DFT results

Q: What does r²SCAN+rVV10 give for the (01-18) face of ordered Cd0.75Zn0.25O [R-3m, rhombohedral]?
A: The semilocal ionisation energy is 5.02 eV and the semilocal electron affinity is 4.74 eV.

Task: estimate the r2SCAN meta-GGA result for Ir3Nb [P63/mmc, hexagonal].
Answer: formation energy -0.68 eV per atom

Q: What does r2SCAN meta-GGA give for cubic perovskite PaRbO3?
A: The mean surface energy of the equilibrium shape is 1.03 J/m², the flatness of the equilibrium shape is 1, the elongation of the equilibrium shape is 1, the sphericity of the equilibrium shape is 0.95 and the formation energy of a 5 nm particle is -3.220 eV per atom.

Task: estimate the r2SCAN meta-GGA result for Ru12Tl12O41 [P3m1, trigonal].
Answer: bulk modulus 159 GPa